First-principles data

r2SCAN+rVV10 run on amorphous SiO2 with 4.1 OH per nm², band of the O-H stretch of hydrogen-bonded OH bonded to Hf and Si (one mode per cell) at the reacting site after the step O-H* + HfCl4 → O-HfCl3* + HCl, 1.5 nm² cell (remark: one small patch, and a learned potential made the glass; the product may have lower forms) finished: mean bond distance of the stretching bonds = 0.980 angstrom, longitudinal interatomic force constant (Cartesian IFC) of the bond = 40.9 eV/Å², d(H···O) = 1.99 angstrom
rev-vdW-DF2 run on Si(100)-(2×1), with one H on each dimer atom, band of the C-H stretch of CH2 bonded to two C (mixed with the antisymmetric C-H stretch of CH2 bonded to C and Si; one mode per cell) at the reacting site after the step Si-H* + Si(nPr)Cl3 → Si-Si(nPr)Cl2* + HCl, 1.2 nm² cell (remark: the product may have lower forms) finished: mean bond distance of the stretching bonds = 1.105 angstrom
PBEsol run on otherwise H-terminated Ge(110), band of the symmetric P-H stretch of PH2 bonded to Ge (one mode per cell) at the reacting site after the step PH3(g) → PH2* + H* (at two bonded surface atoms (bare Ge and bare Ge)), cell covering 1.4 square nanometres (remark: the product may have lower forms) finished: mean bond distance of the stretching bonds = 1.438 angstrom
rev-vdW-DF2 run on β-Si3N4(0001) surface terminated with 6.0 NH2 and 6.0 NH per nm², band of the C-C stretch of CH3 bonded to C (mixed with the wag of CH2 bonded to C and Si; one mode per cell) at the reacting site after the step N-H* + Si(nPr)Cl3 → N-Si(nPr)Cl2* + HCl, cell covering 1.5 square nanometres (remark: the product may have lower forms) finished: mean bond distance of the stretching bonds = 1.528 angstrom
rev-vdW-DF2 run on amorphous Al2O3 with 7.2 OH/nm², band of the symmetric Al-O stretch of OH bonded to two Al (mixed with the skeletal bend at Al bonded to five O; one mode per cell), cell covering 1.1 square nanometres (remark: one small patch, and a learned potential made the glass) finished: mean bond distance of the stretching bonds = 1.846 angstrom
rev-vdW-DF2 run on hydroxylated m-HfO2(001) surface at a bridging OH coverage of 7.6 nm⁻², band of the O-H stretch of hydrogen-bonded OH bonded to two Hf (the lower in wavenumber of 2 such; one mode per cell) at the reacting site after the step O-H* + SiMe3(NMe2) → O-SiMe3* + HNMe2, cell covering 1.1 square nanometres (remark: the product may have lower forms) finished: mean bond distance of the stretching bonds = 1.004 angstrom